Computed values

Within LDA, La-doped tetragonal (P42/nmc) Hf0.25Zr0.75O2 with La on 6.25% of cation sites and compensating vacancies on 1.56% of O sites (zero external stress, random alloy modelled by one Zr23Hf7La2O63 SQS) (remark: the same calculation in r2SCAN+rVV10 missed its lab check) is found to have an energy relative to the polar Pca21 phase of -3.8 meV per formula unit.
tetragonal (P42/nmc) ZrO2:N,Cl with anion-site concentrations of 1.56% N and 1.56% Cl (fully relaxed Zr32O62NCl supercell) was studied in r2SCAN (remark: the same calculation in r2SCAN+rVV10 missed its lab check), where its energy relative to the polar Pca21 phase equals 38.8 meV per formula unit.
scandium- and molybdenum-codoped HfO2, space group Pbcn (No. 60), cation-site fractions 6.25% Sc and 3.12% Mo (zero external stress, random alloy modelled by one Hf29Sc2MoO64 SQS) was studied in r2SCAN (remark: not checked against measurements), where its energy relative to the polar Pca21 phase equals 11.0 meV per formula unit.
Within r2SCAN, m-Hf0.5Zr0.5O2 (space group P21/c) with substitutional Al at 6.25% and Ti at 3.12% of cation sites plus charge-compensating vacancies at 1.56% of O sites (zero external stress, random alloy modelled by one Zr15Hf14Al2TiO63 SQS) (remark: not checked against measurements) is found to have an energy relative to the polar Pca21 phase of -46.0 meV per formula unit.